Simulation summary

According to DFT-r2SCAN, the Mg$_{\mathrm{Ni}}$ defect in layered perovskite K$_{2}$NiF$_{4}$ (1 in every 4 substituted) has a net magnetic moment of the simulation cell (spin only) of 2 μ_B and a maximum spin magnetic moment on a single atom of 1.744 μ_B.

At the DFT-PBE level, the Hf$_{\mathrm{La}}$ defect (site 3 of 4) in La$_{4}$Y$_{2}$O$_{9}$ (P3m1, No. 156) (1 in every 12 substituted) shows a net magnetic moment of the simulation cell (spin only) of 1 μ_B and a maximum spin magnetic moment on a single atom of 0.101 μ_B.

According to DFT-PBE, the neutral Vac$_{\mathrm{S}}$ defect (4-fold site) in InScS$_{3}$ (P6$_{3}$/mmc, No. 194) (supercell size: 30 atoms) (remark: doubtful: the moment doesn't fit the electron count, so bands are partly filled on this k-mesh) has a net magnetic moment of the simulation cell (spin only) of 0.670 μ_B and a maximum spin magnetic moment on a single atom of 0.044 μ_B.

At the DFT-HSE06 level, the S$_{\mathrm{As}}$ defect (site 5 of 6) in Ga$_{2}$AlAs$_{3}$ (Cm, No. 8) (8.33% S-doped) (remark: doubtful) shows a net magnetic moment of the simulation cell (spin only) of 0.000 μ_B and a maximum spin magnetic moment on a single atom of 0.000 μ_B.

According to DFT-PBE, the Nb$_{\mathrm{Zr}}$ defect (site 2 of 2) in HfZr$_{3}$O$_{8}$ (Amm2, No. 38) (1 in every 6 substituted) has a net magnetic moment of the simulation cell (spin only) of 1 μ_B and a maximum spin magnetic moment on a single atom of 0.710 μ_B.

At the DFT-r2SCAN level, the Sb$_{\mathrm{Ge}}$ defect (site 5 of 5) in GeC (Cm, No. 8) (1 in every 15 substituted) (remark: doubtful) shows a net magnetic moment of the simulation cell (spin only) of 0.139 μ_B and a maximum spin magnetic moment on a single atom of 0.008 μ_B.

According to DFT (LDA), the N$_{\mathrm{O}}$ defect (next to 1 Hf and 2 Ti) in HfTiO$_{4}$ (I$\bar{4}$m2, No. 119) (1 in every 20 substituted) has a net magnetic moment of the simulation cell (spin only) of 1 μ_B and a maximum spin magnetic moment on a single atom of 0.457 μ_B.

According to DFT-r2SCAN, the P$_{\mathrm{S}}$ defect in niningerite (MgS) (1 in every 27 substituted) has a net magnetic moment of the simulation cell (spin only) of 1 μ_B and a maximum spin magnetic moment on a single atom of 0.355 μ_B.

According to PBE+D3, the neutral Vac$_{\mathrm{H}}$ defect (site 3 of 3) in LiCH$_{3}$S$_{3}$ (Pna2$_{1}$, No. 33) (supercell size: 64 atoms) has a net magnetic moment of the simulation cell (spin only) of 1 μ_B and a maximum spin magnetic moment on a single atom of 0.465 μ_B.

According to DFT-PBE, a neutral Ti vacancy in Sr2TiO4 (Fmmm) (under -2% of biaxial strain in the (110) plane (on the ordered crystal's own axes), 35-atom cell) has a net magnetic moment of the simulation cell (spin only) of 4 μ_B and a maximum spin magnetic moment on a single atom of 0.532 μ_B.

At the DFT-PBE level, a neutral Li interstitial in MnO (R-3m) (28-atom cell) (remark: doubtful) shows a net magnetic moment of the simulation cell (spin only) of 0.926 μ_B.

At the DFT-PBE level, a neutral Li interstitial in BaNb2V2O11 (R-3m) (32-atom cell) (remark: doubtful) shows a net magnetic moment of the simulation cell (spin only) of 0.242 μ_B and a maximum spin magnetic moment on a single atom of 0.077 μ_B.